First-principles data

gas-phase reaction Hf(CH3)2Cp2 + SiH(NH2)3 → HfH(CH3)2Cp + Si(NH2)3(cyclo[CHCHCHCHCH]), second reactant: a molecular model of a hydride on nitride; surface modeled: silicon nitride
functional: transition-state theory with Eckart tunneling on r2SCAN-D4//ωB97X-D3(BJ)
remark: not checked against measurements; another of the model's groups binds in the highest saddle, which may lie too low
log10 k_HPL at 100 °C (k in cm³/molecule/s): -36.3
log10 k_HPL at 200 °C (k in cm³/molecule/s): -32.2
log10 k_HPL at 300 °C (k in cm³/molecule/s): -29.5
log10 k_HPL at 400 °C (k in cm³/molecule/s): -27.5

gas-phase formation of W(NH2)4Br and HBr from W(NH2)3Br2 and NH3 by protonolysis
functional: transition-state theory with Eckart tunneling on PBE0-D3(BJ)//ωB97X-D3(BJ)
remark: the same calculation in ωB97M-V missed its lab check on rates; strong spin-orbit coupling is left out
log10 k_HPL at 100 °C (k in cm³/molecule/s): -18.9
log10 k_HPL at 200 °C (k in cm³/molecule/s): -17.2
log10 k_HPL at 300 °C (k in cm³/molecule/s): -16.3
log10 k_HPL at 400 °C (k in cm³/molecule/s): -15.7

gas-phase reaction MoCp2 + SiF(OH)(OSiH3)2 → MoH(OSiF(OSiH3)2)Cp2, second reactant: a molecular model of a silanol beside a fluoride; surface modeled: silica
functional: transition-state theory with Eckart tunneling on PBE0-D3(BJ)//ωB97X-D3(BJ)
remark: not checked against measurements; needs a change of spin, so may be far slower; another path, which needs no crossing of spins, may set the rate
log10 k_HPL (singlet pathway, T = 100 °C, k in cm³/molecule/s): -20.1
log10 k_HPL (singlet pathway, T = 200 °C, k in cm³/molecule/s): -19.6
log10 k_HPL (singlet pathway, T = 300 °C, k in cm³/molecule/s): -19.2
log10 k_HPL (singlet pathway, T = 400 °C, k in cm³/molecule/s): -18.9

the gas-phase oxygen transfer Ir(hfac)(CO)2 + N2O → IrO(hfac)(CO)2 + N2, hfac: hexafluoroacetylacetonate
functional: transition-state theory with Eckart tunneling on ωB97M-V//ωB97X-D3(BJ)
remark: this method missed its lab check on rates; a far lower saddle may exist
log10 k_HPL at 100 °C (k in cm³/molecule/s): -38.7
log10 k_HPL at 200 °C (k in cm³/molecule/s): -33.3
log10 k_HPL at 300 °C (k in cm³/molecule/s): -29.8
log10 k_HPL at 400 °C (k in cm³/molecule/s): -27.3